| Crystal | Space group | Method | Remark | Hole effective mass (harmonic mean over directions) [m_e] |
|---|---|---|---|---|
| Tl2PbBr2I2 | C2/m | r²SCAN | doubtful | 1.041 |
| monoclinic Zn3Mg2O5 | #8 | LDA | - | 0.679 |